{"formula": "NbCa5N5", "sg": "Cm", "xc": "r2SCAN", "remark": "signs depend on the cell's orientation", "Pockels coefficient (r23) [pm/V]": -1.13, "Pockels coefficient (r42) [pm/V]": -1.12, "Pockels coefficient (r21) [pm/V]": 0.47, "Pockels coefficient (r62) [pm/V]": -0.36}
{"formula": "TaSnScO6", "sg": "P42nm", "xc": "r2SCAN", "remark": "signs depend on the cell's orientation", "Pockels coefficient (r33) [pm/V]": 3.05, "Pockels coefficient (r13) [pm/V]": 0.43, "Pockels coefficient (r51) [pm/V]": 0.16}
{"formula": "ZnIn3AsTe4", "sg": "P1", "xc": "r2SCAN and r2SCAN+rVV10", "remark": "signs depend on the cell's orientation", "Pockels coefficient (r12) [pm/V]": -0.14, "Pockels coefficient (r23) [pm/V]": 0.13, "Pockels coefficient (r61) [pm/V]": -0.12, "Pockels coefficient (r42) [pm/V]": -0.07, "Pockels coefficient (r22) [pm/V]": -0.03, "Pockels coefficient (r33) [pm/V]": 0.00}
{"formula": "AlYSe3", "sg": "Pm", "xc": "r2SCAN and r2SCAN+rVV10", "remark": "signs depend on the cell's orientation", "Pockels coefficient (r11) [pm/V]": -3.12, "Pockels coefficient (r31) [pm/V]": 2.82, "Pockels coefficient (r21) [pm/V]": -2.44, "Pockels coefficient (r13) [pm/V]": 1.48, "Pockels coefficient (r51) [pm/V]": 1.25, "Pockels coefficient (r33) [pm/V]": -1.24}
{"formula": "Cu2SiS3", "sg": "Cmc21", "xc": "r2SCAN", "remark": "signs depend on the cell's orientation", "Pockels coefficient (r51) [pm/V]": 1.24, "Pockels coefficient (r33) [pm/V]": -0.82, "Pockels coefficient (r13) [pm/V]": 0.67, "Pockels coefficient (r42) [pm/V]": 0.67, "Pockels coefficient (r23) [pm/V]": 0.04}
{"formula": "AlIrHfMg", "sg": "F-43m", "xc": "r2SCAN", "remark": "signs depend on the cell's orientation", "Pockels coefficient (r41) [pm/V]": -0.39}
{"formula": "MgCaSrAsP", "sg": "Cmc21", "xc": "r2SCAN and r2SCAN+rVV10", "remark": "signs depend on the cell's orientation", "Pockels coefficient (r33) [pm/V]": 1.75, "Pockels coefficient (r23) [pm/V]": -1.57, "Pockels coefficient (r42) [pm/V]": -1.17, "Pockels coefficient (r13) [pm/V]": -0.52, "Pockels coefficient (r51) [pm/V]": 0.37}
{"formula": "ordered Mg0.25Cd0.25Zn0.5O", "sg": "I-42m", "xc": "r2SCAN", "remark": "signs depend on the cell's orientation", "Pockels coefficient (r41) [pm/V]": 3.17, "Pockels coefficient (r63) [pm/V]": 3.05}
{"formula": "SbP5", "sg": "Cm", "xc": "r2SCAN and r2SCAN+rVV10", "remark": "signs depend on the cell's orientation", "Pockels coefficient (r42) [pm/V]": 0.75, "Pockels coefficient (r62) [pm/V]": 0.56, "Pockels coefficient (r23) [pm/V]": 0.33, "Pockels coefficient (r21) [pm/V]": 0.03}
{"formula": "Al4Y4O11", "sg": "Pm", "xc": "r2SCAN", "remark": "signs depend on the cell's orientation", "Pockels coefficient (r11) [pm/V]": -4.82, "Pockels coefficient (r33) [pm/V]": 3.75, "Pockels coefficient (r31) [pm/V]": -2.34, "Pockels coefficient (r51) [pm/V]": 1.43, "Pockels coefficient (r13) [pm/V]": 1.05, "Pockels coefficient (r53) [pm/V]": -0.95}
{"formula": "huntite-type terbium aluminum borate", "xc": "r2SCAN", "remark": "signs depend on the cell's orientation", "Pockels coefficient (r11) [pm/V]": -1.42, "Pockels coefficient (r41) [pm/V]": -0.12}
{"formula": "CsTi3O(PO4)(P2O7)2", "sg": "Cm", "xc": "r2SCAN", "remark": "signs depend on the cell's orientation", "Pockels coefficient (r11) [pm/V]": -4.70, "Pockels coefficient (r21) [pm/V]": 3.34, "Pockels coefficient (r42) [pm/V]": -2.99, "Pockels coefficient (r62) [pm/V]": 2.77, "Pockels coefficient (r23) [pm/V]": -1.07, "Pockels coefficient (r51) [pm/V]": -1.00}